Computed values

r2SCAN+rVV10 run on KRuCl6 [R-3] finished: ΔHf = -1.1 eV atom⁻¹
r2SCAN+U run on CeNa2O4V [#10] finished: ΔHf = -2.6 eV atom⁻¹
r²SCAN run on Al4GaPt3Sr2 [#115] finished: ΔHf = -0.9 eV atom⁻¹
r2SCAN+U run on SrLaCrSnO6 [Pc] finished: ΔHf = -2.9 eV atom⁻¹
r²SCAN run on Nb2MoAl [P4/mmm] finished: ΔHf = -0.2 eV atom⁻¹
r²SCAN run on AlMg3Pt4 [#123] finished: ΔHf = -1.0 eV atom⁻¹
r2SCAN+rVV10 run on Cs2Cu2S4Ti [#132] finished: ΔHf = -1.3 eV atom⁻¹
r²SCAN run on AlCoNiSc2 [#44] finished: ΔHf = -0.5 eV atom⁻¹
r²SCAN run on AgBa2Rh3Sn4 [#115] finished: ΔHf = -0.6 eV atom⁻¹
r2SCAN+rVV10 run on Ac2Rh [#166] finished: ΔHf = -0.6 eV atom⁻¹
r²SCAN run on Cr4Ge5Sc2 [#72] finished: ΔHf = -0.4 eV atom⁻¹
r²SCAN run on AgAuCa [#44] finished: ΔHf = -0.5 eV atom⁻¹
r²SCAN run on Ga3PdSc6 [#11] finished: ΔHf = -0.6 eV atom⁻¹
r2SCAN+rVV10 run on Cs3P2S8Sm [#14] finished: ΔHf = -1.3 eV atom⁻¹
r²SCAN run on F3FrPb [#161] finished: ΔHf = -2.7 eV atom⁻¹
r²SCAN run on Ag4Sc5Zr [#123] finished: ΔHf = -0.2 eV atom⁻¹